Computed values

rev-vdW-DF2//r2SCAN+rVV10 gives the etch step (*O)2SiF2 + HCl(g) → (*O)SiClF2 + *OH (HCl breaking the Si-O back bond; once the site has reacted with 1 HF) on a-SiO2 with F at an areal density of 4.1 × 10¹⁴ cm⁻² (at the Si that starts bonded to F at 1.56, F at 1.57, O at 1.60 and O at 1.60 Å, whose 1.60 Å bond breaks, 1.45 nm² cell) (remark: not checked against measurements; one patch of a glass that a learned potential made; one site of one small amorphous model; the surface is metastable, as it has a lower form) an adsorption energy before reaction (negative if bound) of -0.23 eV, a reaction energy (from the separated reactants to the product) of 0.13 eV and a reaction energy (from the separated reactants to the product, at the best site found) of -0.14 eV.